First-principles data

Formula & Symmetry & System & experiment & Functional & Calculated energy band gap [eV] \\
\hline
NaSbSe$_{2}$ & R-3m & -0.75% (11-20) biaxial strain & unstrained NaSbSe2 (Fm-3m): band gap = 1.3 eV (298 K, approximate) & PBEsol+D3(BJ) & 0.7 \\